Calculated properties

* orthorhombic Rb2Cu9S6 (Pmm2, No. 25): DFT-r2SCAN volume 18.3 Å³ per atom
* tetragonal ordered Mg0.8Zn0.2O (I4/m, No. 87): DFT-r2SCAN volume 9.4 Å³ per atom
* BaIr2GeSi (I4mm): DFT-r2SCAN volume 20.9 Å³ per atom
* tetragonal NpIr2Si2 (I4/mmm, No. 139): DFT-r2SCAN volume 16.8 Å³ per atom
* cubic WAl12 (Im-3, No. 204): DFT-r2SCAN volume 16.5 Å³ per atom
* Pd2Pt2Se (Cmcm): DFT-r2SCAN volume 17.8 Å³ per atom
* α-NaN3: r2SCAN+rVV10 volume 13.5 Å³ per atom
* trigonal NaMg2Zr2C (P-3m1, No. 164): DFT-r2SCAN volume 21.9 Å³ per atom